Q: What does MACE-MPA-0 (machine-learned potential) give for Pd7Au3 in C2/m, no. 12?
A: The E_form is -0.05 eV atom⁻¹.

Task: estimate the HSE06 result for N substituting for O (NO) (6-fold site) in orthorhombic La2CoO4 in Cmce, no. 64 (1/16 substitution).
Answer: DOS near E_F (about ±0.4 eV) 0.000 states/eV per atom and maximum local spin moment 2.593 μB